| compound | symmetry | method | remark | m_e* [m_0] |
|---|---|---|---|---|
| monoclinic ordered Zn0.75Cd0.25S0.5Se0.5 | Cm, no. 8 | rev-vdW-DF2 | - | 0.11 |
| orthorhombic ordered Ta0.5Nb0.5N | Pmm2, no. 25 | DFT (r2SCAN) | - | 0.49 |
| rhombohedral F6 Ta1 Tl1 | R-3m, no. 166 | TASK | doubtful | 6.12 |
| tetragonal As1 Li2 S4 Tl1 | I-42m, no. 121 | OFR2 | - | 1.77 |
| SrAl2Te4 | P4/nbm | DFT (r2SCAN) | - | 0.29 |
| monoclinic As1 Bi1 Mg4 N6 | Cm, no. 8 | DFT (r2SCAN) | - | 0.29 |
| tetragonal ordered NaAl0.5Ga0.5S2 | I-4, no. 82 | DFT-PBEsol | - | 0.29 |
| KRbLi2I4 | Amm2 | DFT (LDA) | - | 0.29 |
| CaMgSn2O6 | Imm2 | DFT (LDA) | - | 0.31 |
| rhombohedral As1 B5 N2 P2 | R3m, no. 160 | DFT (r2SCAN) | - | 0.44 |
| tetragonal Mg1 S3 Sn2 | I4/mmm, no. 139 | MN15-L | - | 0.39 |
| rhombohedral ordered Hg0.2Zn0.8S0.2Se0.8 | R3m, no. 160 | DFT (r2SCAN) | - | 0.10 |
| monoclinic Be1 Cu2 S2 Se2 Sn1 | C2, no. 5 | DFT (LDA) | - | 0.09 |
| HgZnS2 | Pmn21 | r2SCAN+SOC | - | 0.11 |
| Al2AsSb | P3m1 | TASK | - | 0.17 |
| orthorhombic Ag1 Al1 S1 Te1 | I212121, no. 24 | DFT (LDA) | - | 0.17 |
| tetragonal ordered AlAs0.25Sb0.75 | I-42m, no. 121 | DFT-PBEsol | - | 0.18 |
| rhombohedral ordered In0.5Al2.5N2P | R3, no. 146 | DFT-PBEsol | - | 0.25 |
| cubic Ba4 O1 Te3 | Pm-3m, no. 221 | hybrid DFT (HSE06) | - | 0.38 |
| monoclinic Br3 I2 Li1 Tl4 | C2/m, no. 12 | DFT (r2SCAN) | doubtful | 0.47 |
| ZnNi2V2O8 | Cmce | DFT-PBEsol | - | 3.21 |
| SrPb2Te3 | P-3m1 | DFT-PBEsol | - | 0.16 |
| cubic Au1 La1 Na1 Sb1 | F-43m, no. 216 | WC | doubtful | 0.18 |
| rhombohedral ordered Sc0.25In0.5Al0.25N | R-3m, no. 166 | DFT-PBEsol | - | 0.48 |